We ran DFT-PBEsol on iron-site cobalt in FeGa3 (space group P42/mnm, no. 136) (1 in 8) (remark: doubtful: the moment doesn't fit the electron count, so bands are partly filled on this k-mesh) and found that its net spin moment of the cell is 0.852 μB and its largest spin moment on one atom is 0.344 μB.
We ran r2SCAN+rVV10 on gallium-site lead in ordered In0.75Ga0.25N (space group P-4m2, no. 115) (1 in 8) (remark: doubtful: the moment doesn't fit the electron count, so bands are partly filled on this k-mesh) and found that its net spin moment of the cell is 0.750 μB and its largest spin moment on one atom is 0.105 μB.
We ran DFT (LDA) on Mn substituting for Fe in FeAsO4 (space group P-1) (1 in 10) and found that its net spin moment of the cell is 1 μB and its largest spin moment on one atom is 4.054 μB.
When Na substituting for Mg in MgGa4O7 (space group C2/c) (1 in 4) is calculated with DFT-PBEsol, the net spin moment of the cell is 1 μB and the largest spin moment on one atom is 0.211 μB.